compound  symmetry  system  method  remark  change in relaxed work of separation per Te atom (bulk-to-surface segregation energy, negative if embrittling) [eV]  relaxed (W_sep − W_sep,pure)/W_sep,pure [%]
Rh  Fm-3m  cleavage through a sheet of Te on Rh sites in the (111) plane, 4.0 Te per nm² or 1 per 4 primitive cells of the plane, neutral cell, cut between atomic planes 2.19 Å apart  r²SCAN+rVV10 on r²SCAN geometries  the same calculation in r2SCAN missed its lab check  -2.02  -24.3